When triclinic V4O2HF7 (space group P1) is calculated with PBEsol (remark: doubtful: the cell and its end members may not have kept one structure), the formation energy referenced to the C2/c phases of V2OF4 and V2OH4 is 41.17 meV/atom.